Experiment gives WS2 (P63/mmc) a band gap of 1.35 eV (indirect, bulk). According to hybrid DFT (HSE06), 2H-tungsten disulphide (space group P6_3/mmc) has a calculated band gap of 1.6 eV.
At the HSE12 level, orthorhombic V-Pd compound VPd (space group Pmma) (uniaxial [100] strain of +1.5%, laterally clamped) shows a calculated band gap of 0.0 eV.
According to DFT-PBEsol, Ag2Ga5Al (space group I4/mmm) has a calculated band gap of 0.0 eV.
According to HSE12s, L21 Cu2InSc (biaxially strained by +2% in the (001) plane) has a calculated band gap of 0.0 eV.
According to DFT (r2SCAN), tetragonal potassium sulfide (KS8) (space group I-4m2) has a calculated band gap of 0.0 eV.
When Cu2S (phase not stated) is measured, the band gap is 1.21 eV. At the r²SCAN0 level, cubic Cu2S (cuprous sulfide) (space group Pn-3m) shows a calculated band gap of 3.6 eV.
According to hybrid DFT (HSE06), tetragonal molybdenum cobalt phosphide (Mo4CoP) (space group I422) has a calculated band gap of 0.0 eV.
According to hybrid DFT (HSE06), rhombohedral C3GeSi10 (space group R3m) has a calculated band gap of 0.0 eV.
At the hybrid DFT (HSE06) level, monoclinic Br4HfI2Rb2 (space group C2/m) (-1.2% strain applied along the [010] axis) shows a calculated band gap of 3.9 eV.
At the DD-r²SCANH level, orthorhombic Bi2BrIS2 (space group Pmm2) shows a calculated band gap of 2.3 eV.
According to HSE03, tetragonal Ir-Zn-Al compound Ir2ZnAl (space group P4/mmm) has a calculated band gap of 0.0 eV.
According to optB88-vdW, MgCd2ZnSSe3 (space group Pm) has a calculated band gap of 0.8 eV.
At the HISS level, orthorhombic Nb-Al compound Nb5Al3 (space group Cmmm) (with the lattice vectors of Nb5In3) shows a calculated band gap of 0.0 eV.
At the M06-2X level, rhombohedral potassium cadmium arsenide (K4CdAs2) (space group R-3m) (with the lattice vectors of K4CdP2) shows a calculated band gap of 2.9 eV.
At the DFT (LDA) level, ZrTiHfN3 (space group Imm2) (on the lattice of ZrTiNbN3) shows a calculated band gap of 0.0 eV.
At the hybrid DFT (HSE06) level, cubic chromium iridium nitride (Cr3IrN) (space group Pm-3m) shows a calculated band gap of 0.0 eV.